Computed values

Within r2SCAN, the asymmetric Σ17 61.9° (1 -5 5)/(-7 -1 1) GB in fluorite-type CoSi₂ with interstitial O (rank 26 among 77 sites, lowest MLIP energy first, solute density 0.99 nm⁻²) (remark: not checked against measurements; may depend on the cell's size) is found to have a segregation energy from its most stable site in bulk CoSi2 (negative if bound) of -0.09 eV.